First-principles data

CoTa4Si (P4/mcc, No. 124) by r²SCAN → average partial charge on tantalum by Bader partitioning 0.68 e, average partial charge on cobalt by Bader partitioning -1.42 e, average partial charge on silicon by Bader partitioning -1.31 e
Al3GaZn4Ba2 (P-4m2, No. 115) by r²SCAN → atomic volume 22.4 Å^3/atom
Ti2RhAu (P4/mmm) by r²SCAN → number of electrons in occupied 3d states per Ti atom 2.9, centroid of the occupied Ti 3d PDOS (E_F = 0) -1.87 eV, number of electrons in occupied 4d states per Rh atom 8.4, centroid of the occupied Rh 4d PDOS (E_F = 0) -2.81 eV, number of electrons in occupied 5d states per Au atom 9.5, centroid of the occupied Au 5d PDOS (E_F = 0) -5.78 eV
Ca3Sr2As4 (P21/c, No. 14) by r2SCAN+rVV10 shifted to the HSE06 gap → refractive index in the long-wavelength limit 2.93, electronic dielectric constant 8.57, n at 589 nm 3.19, double refraction at long wavelengths 0.114, 589 nm birefringence 0.175, direct absorption onset at α = 1 μm⁻¹ 1.27 eV